Simulation summary

Calculations on Cl diffusion along the coincidence interface of Mo(110) with Ti(0001) (matched at 15:14 surface cells, rotated by 0.4°, Ti strained by 1.4% and -0.6%) with RPBE (remark: the same calculation in r2SCAN missed its lab check; an idealized interface; metastable, as the host can rebuild around the defect; the defect probably lies lower away from the interface; not relaxed in its magnetic state; the interface's composition is only metastable; a lower structure of the clean boundary exists) yield a diffusion barrier of the Cl interstitial or interstitialcy along [1-12] of 1.50 eV.